Formula & Symmetry & Method & Result \\
\hline
Bi2 Ge2 Mg7 & P$\bar{4}$m2 & HSE06 & calculated minimum direct band gap 0.82 eV; bandgap calculated with spin–orbit coupling (SOC) 0.40 eV; density 4.29 g/cm³; energy relative to competing phases 21 meV atom⁻¹ \\
Pb1 Pt2 S3 & P4$_1$2$_1$2 & HSE06 & calculated minimum direct band gap 1.99 eV \\
CsLiGa2S2Cl4 & P1 & HSEsol & calculated minimum direct band gap 4.92 eV; bandgap calculated with spin–orbit coupling (SOC) 4.78 eV; density 3.06 g/cm³; energy relative to competing phases 24 meV atom⁻¹ \\
Ag1 As2 S6 Tl1 Zn2 & I$\bar{4}$2m & HSE06 & calculated minimum direct band gap 2.26 eV \\